DFT results

rhombohedral niobium tin sulfide NbSn2S6 in No. 148
functional: PET-OMAD-S (machine-learned potential)
remark: doubtful: it includes the strain energy of another functional's geometry
ΔH_f: -0.60 eV atom⁻¹

trigonal zirconium manganese telluride ZrMnTe4 in No. 164
functional: r2SCAN+rVV10
ΔH_f: -0.72 eV atom⁻¹

AuP3O8 in C2/m
functional: AM05
ΔH_f: -1.67 eV atom⁻¹

C7H8O2Te in P-1
functional: LDA
remark: doubtful: it includes the strain energy of another functional's geometry
ΔH_f: -0.19 eV atom⁻¹

tetragonal Y4AuZn intermetallic in No. 123
functional: HSE06
remark: doubtful: it includes the strain energy of another functional's geometry
ΔH_f: -0.39 eV atom⁻¹

MoTlF6 in Fm-3m
functional: r2SCAN-L
remark: doubtful: it includes the strain energy of another functional's geometry
ΔH_f: -2.45 eV atom⁻¹

RbBeAs in P63/mmc
functional: PET-OMAD-S (machine-learned potential)
ΔH_f: -0.35 eV atom⁻¹

rhombohedral Al2B3N3P2 in No. 160
functional: PET-OMat-S (machine-learned potential)
remark: doubtful: it includes the strain energy of another functional's geometry
ΔH_f: -0.38 eV atom⁻¹

TiMoCu4Ag2 in P-4m2
functional: r2SCAN
ΔH_f: 0.41 eV atom⁻¹

HfPt2Se5Te in Cm
functional: BEEF-vdW
remark: doubtful: it includes the strain energy of another functional's geometry
ΔH_f: -0.56 eV atom⁻¹

PuGa in Pm-3m
functional: r2SCAN
ΔH_f: -0.47 eV atom⁻¹

triclinic PPbF7 in No. 2
functional: r2SCAN+rVV10+SOC
ΔH_f: -2.78 eV atom⁻¹